DFT results

TiVS3Se (space group Pm) / BEEF-vdW (remark: doubtful: it includes the strain energy of another functional's geometry) / formation energy from the elements: -1.04 eV per atom
Cs2ZrClBr5 (space group I4mm) / PET-OMat-S (machine-learned potential) / bulk modulus K: 7 GPa
C$_{3}$H$_{12}$GaN (space group R3m), under 6 GPa pressure / HSE06+D3 / computed E$_{g}$^dir: 6.903 eV
RbGaAsH (space group P63mc), on the lattice of RbAlAsH / DD-r²SCANH / computed E$_{g}$^dir: 1.938 eV
Mg$_{5}$Cd$_{2}$S$_{4}$Se$_{3}$ (space group R3m) / optPBE-vdW / computed electronic band gap: 1.54 eV
V$_{2}$TaSi$_{6}$ (space group C222), under biaxial strain of +3% in the (001) plane, other dimensions fixed / GGA-PBEsol / near-Fermi-level density of states (DOS, window half-width ≈ 0.2 eV): 0.475 states/eV per atom / E$_{strained}$ − E$_{unstrained}$: 30.47 meV atom⁻¹ / average in-plane stress (tensile positive): 11.59 GPa
Hf2Mo2C3 (space group R-3m) / r²SCAN / density ρ: 10.94 g/cc / average distance from each atom to its closest neighbor: 2.193 Å / cell parameter a: 3.160 Å / c-axis lattice parameter: 30.79 Å / mean distance between the hafnium site and the 3 closest atoms: 2.208 Å
Nb3Sb2 (space group R-3m), at 4 GPa / r²SCAN / computed electronic band gap: 0.00 eV